Simulation summary

formula, space group, case, theory, remark, result
TiGe, #63, -, HSE06, -, density of electronic states g(E) within roughly 0.2 eV on either side of the Fermi level 0.346 states/eV per atom; average Fermi velocity 3.463 10⁵ m/s
IrCu2Zn, I4/mmm, on the lattice of IrRh2Zn, TM, -, density of electronic states g(E) within roughly 0.2 eV on either side of the Fermi level 0.635 states/eV per atom; average Fermi velocity 3.840 10⁵ m/s
Sc3WRu4, #123, -, LAK, -, density of electronic states g(E) within roughly 0.2 eV on either side of the Fermi level 0.386 states/eV per atom
OsOI2, #71, -, HSE12s, -, density of electronic states g(E) within roughly 0.2 eV on either side of the Fermi level 0.263 states/eV per atom; average Fermi velocity 7.433 10⁵ m/s
Au3Ag2, #12, pressure: 4 GPa, HSE06, -, density of electronic states g(E) within roughly 0.2 eV on either side of the Fermi level 0.212 states/eV per atom
PtNiCuAl3, P3m1, -, WC, -, density of electronic states g(E) within roughly 0.2 eV on either side of the Fermi level 0.251 states/eV per atom
CaCu4As2, #166, -, SOGGA, -, density of electronic states g(E) within roughly 0.2 eV on either side of the Fermi level 0.224 states/eV per atom
Zn4SnS5, I4/mmm, -, HSE06, -, density of electronic states g(E) within roughly 0.2 eV on either side of the Fermi level 0.107 states/eV per atom
ScZr2Al, #123, -, LDA, -, density of electronic states g(E) within roughly 0.2 eV on either side of the Fermi level 0.983 states/eV per atom
Lu2Mn3NiGa4, C222, -, HSE06, not the ground state, density of electronic states g(E) within roughly 0.2 eV on either side of the Fermi level 0.419 states/eV per atom; spin polarisation near the Fermi level 20.98 %; maximum site-projected spin moment 4.227 μ_B
AlZr2Ti, P4/mmm, on the lattice of MgZr2Ti, LDA, -, density of electronic states g(E) within roughly 0.2 eV on either side of the Fermi level 1.190 states/eV per atom; average Fermi velocity 2.567 10⁵ m/s
Ti4Mo3Pt, #47, -, HSE06, -, density of electronic states g(E) within roughly 0.2 eV on either side of the Fermi level 0.863 states/eV per atom
Ba2IrZnO6, #225, pressure: 12 GPa, LDA, not the ground state, density of electronic states g(E) within roughly 0.2 eV on either side of the Fermi level 0.729 states/eV per atom; spin polarisation near the Fermi level 14.82 %; maximum site-projected spin moment 0.496 μ_B
BaZn2SiSn, #107, in the unit cell of BaZn2AlSn, optPBE-vdW, -, density of electronic states g(E) within roughly 0.2 eV on either side of the Fermi level 0.265 states/eV per atom
TaRu2Pt, #119, -, PBEsol+SOC, -, density of electronic states g(E) within roughly 0.2 eV on either side of the Fermi level 0.678 states/eV per atom
YHfCu2, #123, -, LDA, -, density of electronic states g(E) within roughly 0.2 eV on either side of the Fermi level 1.161 states/eV per atom; average Fermi velocity 2.510 10⁵ m/s